Simulation summary

rev-vdW-DF2 run on cyclo-CCCH2CH2CCHCH2CH adsorbed on Ir(111) finished: nearest-neighbour C_ads–Ir_surf distance = 2.02 angstrom, max. C-C bond length (adsorbate) = 1.55 angstrom